- indium gallium zinc oxide in #10, complex formed by a vacancy on the gallium sublattice and an aluminum-on-zinc substitution, with its cations ordered, net spin 1 μB at charge -1 and 0 μB at charge -2: DD-r2SCAN (remark: one charge is never the lowest (negative U); the same atoms are lower as another defect; such values missed their lab check) emission FWHM at 0 K for hole capture in charge state -2 0.46 eV
- aluminium nitride, iron-on-aluminum substitution, net spin 5 μB at charge 0 and 4 μB at charge -1: HSE06 (remark: such values missed their lab check) PL FWHM (0 K, electron capture, initial charge 0) 0.58 eV, emission FWHM at 0 K for hole capture in charge state -1 0.59 eV
- 4H-carborundum, complex formed by the hydrogen interstitial and a magnesium-on-silicon substitution, on the quasi-cubic site of Si, net spin 1 μB at charge 0 and 0 μB at charge -1: HISS (remark: such values missed their lab check) PL FWHM (0 K, electron capture, initial charge 0) 0.45 eV
- wurtzite beryllium monoxide in #186, hydrogen interstitial, net spin 1 μB at charge 0 and 0 μB at charge -1: DD-r2SCAN (remark: one charge is never the lowest (negative U); such values missed their lab check) PL FWHM (0 K, electron capture, initial charge 0) 1.15 eV, emission FWHM at 0 K for hole capture in charge state -1 1.15 eV
- gallium mononitride, complex formed by a vacancy on the nitrogen sublattice and an oxygen-on-nitrogen substitution, net spin 0 μB at charge +2 and 1 μB at charge +1, in a metastable form at charge +2: DD-r2SCAN (remark: the pair isn't bound at some charges; such values missed their lab check) emission FWHM at 0 K for hole capture in charge state +1 0.41 eV
- germanium, complex formed by the hydrogen interstitial and substitutional silicon, net spin 0 μB at charge +1 and 1 μB at charge 0: HISS (remark: one charge is never the lowest (negative U); such values missed their lab check) PL FWHM (0 K, electron capture, initial charge +1) 0.07 eV, emission FWHM at 0 K for hole capture in charge state 0 0.10 eV
- beta-Si3N4 in P63/m, Ti on Si's site next to a vacancy of N, on the N site with 3 Si neighbours at a mean 1.73 Å, net spin 0 μB at charge -1 and 1 μB at charge -2, in a metastable form at charge -2: DD-r2SCAN (remark: such values missed their lab check) PL FWHM (0 K, electron capture, initial charge -1) 0.56 eV, emission FWHM at 0 K for hole capture in charge state -2 0.55 eV
- monoclinic zirconium(IV) oxide, vanadium-on-zirconium substitution, net spin 0 μB at charge +1 and 1 μB at charge 0: DD-r2SCAN (remark: such values missed their lab check) PL FWHM (0 K, electron capture, initial charge +1) 0.61 eV